r²SCAN run on KCu15Zn8Sn8S32 (P-4, no. 81), temperature: 300 finished: mean lattice thermal conductivity with one isotope of each element at 300 K by the Boltzmann equation in r2SCAN = 1.84 W/(m K), share of the heat-carrying phonons' scattering that is by four-phonon collisions at 300 K by the Boltzmann equation in r2SCAN = 20.1 %, free path beyond which half of the heat is carried at 300 K by the Boltzmann equation in r2SCAN = 23.4 nm